At the r2SCAN + spin-orbit coupling level, holes in LaYO2(O2) (Cm, #8) shows a Seebeck coefficient S at T = 300 K and doping concentration 1e+18 cm⁻³ of 738 μV K⁻¹, a Seebeck coefficient S at T = 300 K and doping concentration 1e+19 cm⁻³ of 540 μV K⁻¹, a Seebeck coefficient S at T = 300 K and doping concentration 1e+20 cm⁻³ of 345 μV K⁻¹ and a Seebeck coefficient S at T = 300 K and doping concentration 1e+21 cm⁻³ of 174 μV K⁻¹.
At the r2SCAN + spin-orbit coupling level, electron transport in LaSb5O12 (R-3m, #166) shows a Seebeck coefficient S at T = 300 K and doping concentration 1e+18 cm⁻³ of -670 μV K⁻¹, a Seebeck coefficient S at T = 300 K and doping concentration 1e+19 cm⁻³ of -472 μV K⁻¹, a Seebeck coefficient S at T = 300 K and doping concentration 1e+20 cm⁻³ of -277 μV K⁻¹ and a Seebeck coefficient S at T = 300 K and doping concentration 1e+21 cm⁻³ of -98 μV K⁻¹.
At the HSE06 + spin-orbit coupling level, electron transport in ordered Ga0.75Al0.25N (Pm, #6) shows a Seebeck coefficient S at T = 300 K and doping concentration 1e+18 cm⁻³ of -308 μV K⁻¹, a Seebeck coefficient S at T = 300 K and doping concentration 1e+19 cm⁻³ of -132 μV K⁻¹ and a Seebeck coefficient S at T = 300 K and doping concentration 1e+20 cm⁻³ of -35 μV K⁻¹.
At the r2SCAN + spin-orbit coupling level, holes in BiMgTeO6 (P-31c, #163) (remark: The undoped crystal's own electrons and holes change the coefficient by 10 μV/K or more up to 10²¹ per cm³ at 300 K, up to 10²¹ at 600 K and up to 10²¹ at 900 K, and the second set's often at heavier doping and lower temperature too. Those values hang on the overlap, and on giving electrons and holes the same relaxation time. r2SCAN can close a real gap. HSE06 gives these bands no gap) shows a Seebeck coefficient S at T = 300 K and doping concentration 1e+18 cm⁻³ of 4 μV K⁻¹, a Seebeck coefficient S at T = 300 K and doping concentration 1e+19 cm⁻³ of 4 μV K⁻¹, a Seebeck coefficient S at T = 300 K and doping concentration 1e+20 cm⁻³ of 7 μV K⁻¹ and a Seebeck coefficient S at T = 300 K and doping concentration 1e+21 cm⁻³ of 25 μV K⁻¹.
At the HSE06 + spin-orbit coupling level, electrons in Rh3InSnSe2 (R-3m) shows a Seebeck coefficient S at T = 300 K and doping concentration 1e+18 cm⁻³ of -19 μV K⁻¹, a Seebeck coefficient S at T = 300 K and doping concentration 1e+19 cm⁻³ of -20 μV K⁻¹, a Seebeck coefficient S at T = 300 K and doping concentration 1e+20 cm⁻³ of -22 μV K⁻¹ and a Seebeck coefficient S at T = 300 K and doping concentration 1e+21 cm⁻³ of -30 μV K⁻¹.
At the HSE06 + spin-orbit coupling level, holes in MgBeSi2As4 (I-4, #82) shows a Seebeck coefficient S at T = 300 K and doping concentration 1e+18 cm⁻³ of 487 μV K⁻¹, a Seebeck coefficient S at T = 300 K and doping concentration 1e+19 cm⁻³ of 293 μV K⁻¹, a Seebeck coefficient S at T = 300 K and doping concentration 1e+20 cm⁻³ of 131 μV K⁻¹ and a Seebeck coefficient S at T = 300 K and doping concentration 1e+21 cm⁻³ of 50 μV K⁻¹.
At the HSE06 + spin-orbit coupling level, electron transport in CaGa2P2 (P6_3/mmc, #194) shows a Seebeck coefficient S at T = 300 K and doping concentration 1e+18 cm⁻³ of -548 μV K⁻¹, a Seebeck coefficient S at T = 300 K and doping concentration 1e+19 cm⁻³ of -351 μV K⁻¹, a Seebeck coefficient S at T = 300 K and doping concentration 1e+20 cm⁻³ of -167 μV K⁻¹ and a Seebeck coefficient S at T = 300 K and doping concentration 1e+21 cm⁻³ of -41 μV K⁻¹.
According to r2SCAN + spin-orbit coupling, holes in layered perovskite lanthanum dititanate (P2_1, #4) (remark: The holes are so heavy that they may hop rather than move in bands, which the calculation assumes) has a Seebeck coefficient S at T = 300 K and doping concentration 1e+18 cm⁻³ of 695 μV K⁻¹, a Seebeck coefficient S at T = 300 K and doping concentration 1e+19 cm⁻³ of 497 μV K⁻¹, a Seebeck coefficient S at T = 300 K and doping concentration 1e+20 cm⁻³ of 301 μV K⁻¹ and a Seebeck coefficient S at T = 300 K and doping concentration 1e+21 cm⁻³ of 117 μV K⁻¹.
According to HSE06 + spin-orbit coupling, electron transport in RhSbS (P2_13, #198) has a Seebeck coefficient S at T = 300 K and doping concentration 1e+18 cm⁻³ of -677 μV K⁻¹, a Seebeck coefficient S at T = 300 K and doping concentration 1e+19 cm⁻³ of -479 μV K⁻¹, a Seebeck coefficient S at T = 300 K and doping concentration 1e+20 cm⁻³ of -283 μV K⁻¹ and a Seebeck coefficient S at T = 300 K and doping concentration 1e+21 cm⁻³ of -111 μV K⁻¹.
According to HSE06 + spin-orbit coupling, electrons in Cs2NaInF6 (Fm-3m) has a Seebeck coefficient S at T = 300 K and doping concentration 1e+18 cm⁻³ of -414 μV K⁻¹, a Seebeck coefficient S at T = 300 K and doping concentration 1e+19 cm⁻³ of -223 μV K⁻¹ and a Seebeck coefficient S at T = 300 K and doping concentration 1e+20 cm⁻³ of -74 μV K⁻¹.
According to r2SCAN + spin-orbit coupling, electron transport in Zn2GeSiP4 (I-4, #82) has a Seebeck coefficient S at T = 300 K and doping concentration 1e+18 cm⁻³ of -434 μV K⁻¹, a Seebeck coefficient S at T = 300 K and doping concentration 1e+19 cm⁻³ of -244 μV K⁻¹, a Seebeck coefficient S at T = 300 K and doping concentration 1e+20 cm⁻³ of -97 μV K⁻¹ and a Seebeck coefficient S at T = 300 K and doping concentration 1e+21 cm⁻³ of -46 μV K⁻¹.
According to r2SCAN + spin-orbit coupling, electrons in Ca2SnS4 (Pnma) has a Seebeck coefficient S at T = 300 K and doping concentration 1e+18 cm⁻³ of -597 μV K⁻¹, a Seebeck coefficient S at T = 300 K and doping concentration 1e+19 cm⁻³ of -399 μV K⁻¹, a Seebeck coefficient S at T = 300 K and doping concentration 1e+20 cm⁻³ of -202 μV K⁻¹ and a Seebeck coefficient S at T = 300 K and doping concentration 1e+21 cm⁻³ of -48 μV K⁻¹.
At the r2SCAN + spin-orbit coupling level, holes in Sr2Sc2O5 (P4/mmm, #123) shows a Seebeck coefficient S at T = 300 K and doping concentration 1e+18 cm⁻³ of 582 μV K⁻¹, a Seebeck coefficient S at T = 300 K and doping concentration 1e+19 cm⁻³ of 384 μV K⁻¹, a Seebeck coefficient S at T = 300 K and doping concentration 1e+20 cm⁻³ of 188 μV K⁻¹ and a Seebeck coefficient S at T = 300 K and doping concentration 1e+21 cm⁻³ of 53 μV K⁻¹.
According to r2SCAN + spin-orbit coupling, holes in Mg2TiGeN4 (Pmn21) has a Seebeck coefficient S at T = 300 K and doping concentration 1e+18 cm⁻³ of 624 μV K⁻¹, a Seebeck coefficient S at T = 300 K and doping concentration 1e+19 cm⁻³ of 427 μV K⁻¹, a Seebeck coefficient S at T = 300 K and doping concentration 1e+20 cm⁻³ of 237 μV K⁻¹ and a Seebeck coefficient S at T = 300 K and doping concentration 1e+21 cm⁻³ of 100 μV K⁻¹.
According to HSE06 + spin-orbit coupling, electrons in SiO2 (P6322) has a Seebeck coefficient S at T = 300 K and doping concentration 1e+18 cm⁻³ of -420 μV K⁻¹, a Seebeck coefficient S at T = 300 K and doping concentration 1e+19 cm⁻³ of -228 μV K⁻¹ and a Seebeck coefficient S at T = 300 K and doping concentration 1e+20 cm⁻³ of -77 μV K⁻¹.
According to HSE06 + spin-orbit coupling, electrons in Hg4BeSe5 (I-4) has a Seebeck coefficient S at T = 300 K and doping concentration 1e+18 cm⁻³ of -146 μV K⁻¹ and a Seebeck coefficient S at T = 300 K and doping concentration 1e+19 cm⁻³ of -46 μV K⁻¹.
According to HSE06 + spin-orbit coupling, electron transport in BeZnSn2As4 (I-42m, #121) has a Seebeck coefficient S at T = 300 K and doping concentration 1e+18 cm⁻³ of -309 μV K⁻¹, a Seebeck coefficient S at T = 300 K and doping concentration 1e+19 cm⁻³ of -135 μV K⁻¹ and a Seebeck coefficient S at T = 300 K and doping concentration 1e+20 cm⁻³ of -47 μV K⁻¹.
At the HSE06 + spin-orbit coupling level, electrons in K2WO4 (C2/m) shows a Seebeck coefficient S at T = 300 K and doping concentration 1e+18 cm⁻³ of -425 μV K⁻¹, a Seebeck coefficient S at T = 300 K and doping concentration 1e+19 cm⁻³ of -233 μV K⁻¹, a Seebeck coefficient S at T = 300 K and doping concentration 1e+20 cm⁻³ of -85 μV K⁻¹ and a Seebeck coefficient S at T = 300 K and doping concentration 1e+21 cm⁻³ of -19 μV K⁻¹.
At the r2SCAN + spin-orbit coupling level, holes in wurtz-stannite Cu2MgSiS4 shows a Seebeck coefficient S at T = 300 K and doping concentration 1e+18 cm⁻³ of 560 μV K⁻¹, a Seebeck coefficient S at T = 300 K and doping concentration 1e+19 cm⁻³ of 364 μV K⁻¹, a Seebeck coefficient S at T = 300 K and doping concentration 1e+20 cm⁻³ of 185 μV K⁻¹ and a Seebeck coefficient S at T = 300 K and doping concentration 1e+21 cm⁻³ of 74 μV K⁻¹.
At the HSE06 + spin-orbit coupling level, holes in Ba3SnTeS4 (Cmcm, #63) shows a Seebeck coefficient S at T = 300 K and doping concentration 1e+18 cm⁻³ of 585 μV K⁻¹, a Seebeck coefficient S at T = 300 K and doping concentration 1e+19 cm⁻³ of 391 μV K⁻¹, a Seebeck coefficient S at T = 300 K and doping concentration 1e+20 cm⁻³ of 221 μV K⁻¹ and a Seebeck coefficient S at T = 300 K and doping concentration 1e+21 cm⁻³ of 89 μV K⁻¹.
According to HSE06 + spin-orbit coupling, electron transport in MgAl2Si6O16 (P1, #1) has a Seebeck coefficient S at T = 300 K and doping concentration 1e+18 cm⁻³ of -412 μV K⁻¹, a Seebeck coefficient S at T = 300 K and doping concentration 1e+19 cm⁻³ of -220 μV K⁻¹ and a Seebeck coefficient S at T = 300 K and doping concentration 1e+20 cm⁻³ of -72 μV K⁻¹.
At the r2SCAN + spin-orbit coupling level, electron transport in platinum diselenide (PtSe2) (R-3m, #166) (remark: The undoped crystal's own electrons and holes change the coefficient by 10 μV/K or more up to 10¹⁸ per cm³ at 300 K, up to 10²⁰ at 600 K and up to 10²⁰ at 900 K, and the second set's often at heavier doping and lower temperature too. Those values hang on the gap, and on giving electrons and holes the same relaxation time. r2SCAN usually makes a gap too narrow. HSE06 gives these bands a gap of 0.46 eV) shows a Seebeck coefficient S at T = 300 K and doping concentration 1e+18 cm⁻³ of -363 μV K⁻¹, a Seebeck coefficient S at T = 300 K and doping concentration 1e+19 cm⁻³ of -373 μV K⁻¹, a Seebeck coefficient S at T = 300 K and doping concentration 1e+20 cm⁻³ of -193 μV K⁻¹ and a Seebeck coefficient S at T = 300 K and doping concentration 1e+21 cm⁻³ of -63 μV K⁻¹.
According to r2SCAN + spin-orbit coupling, electron transport in Ba2Pb (Pnma, #62) (remark: The undoped crystal's own electrons and holes change the coefficient by 10 μV/K or more up to 10¹⁸ per cm³ at 300 K, up to 10¹⁹ at 600 K and up to 10²⁰ at 900 K, and the second set's often at heavier doping and lower temperature too. Those values hang on the gap, and on giving electrons and holes the same relaxation time. r2SCAN usually makes a gap too narrow. HSE06 gives these bands a gap of 0.28 eV) has a Seebeck coefficient S at T = 300 K and doping concentration 1e+18 cm⁻³ of -282 μV K⁻¹, a Seebeck coefficient S at T = 300 K and doping concentration 1e+19 cm⁻³ of -166 μV K⁻¹, a Seebeck coefficient S at T = 300 K and doping concentration 1e+20 cm⁻³ of -59 μV K⁻¹ and a Seebeck coefficient S at T = 300 K and doping concentration 1e+21 cm⁻³ of -34 μV K⁻¹.
At the HSE06 + spin-orbit coupling level, holes in Sr3B2N4 (Pm-3m, #221) shows a Seebeck coefficient S at T = 300 K and doping concentration 1e+18 cm⁻³ of 562 μV K⁻¹, a Seebeck coefficient S at T = 300 K and doping concentration 1e+19 cm⁻³ of 365 μV K⁻¹, a Seebeck coefficient S at T = 300 K and doping concentration 1e+20 cm⁻³ of 183 μV K⁻¹ and a Seebeck coefficient S at T = 300 K and doping concentration 1e+21 cm⁻³ of 55 μV K⁻¹.